Simulation summary

| crystal | space group | theory | energy of formation [eV/atom] |
|---|---|---|---|
| tetragonal PrTiGe | P4/nmm, #129 | r²SCAN | -0.73 |